Simulation summary

Within r2SCAN on HSE06 geometries, the complex formed by an Al dopant on a Zr site and a Ti dopant on a Hf site in HZO (HfZrO₄) (Pc, No. 7) (polar orthorhombic phase, Hf and Zr in alternate (001) planes, charge -2, spin 1/2, about C1 symmetry, nucleus: Al with 6 O at 1.91 to 2.12 Å, part of the defect, 4.11 Å from the atom with the most spin) is found to have a ²⁷Al CQ of -4.08 MHz and an atomic spin population (Voronoi partitioning) of 0.000 electrons. The complex formed by an Y dopant on an Al site and an Y dopant on an Al site in α-alumina (charge +1, spin 1/2, about C1 symmetry, nucleus: Al with 6 O at 1.82 to 2.01 Å, 2.01 Å from the atom with the most spin) was studied in HSE06, where its ²⁷Al CQ equals 6.82 MHz, its asymmetry parameter η equals 0.66, its atomic spin population (Voronoi partitioning) equals 0.002 electrons, its l = 0 projected spin population in the atom's PAW sphere equals -0.001 electrons and its d-orbital spin population in the atom's PAW sphere equals 0.002 electrons.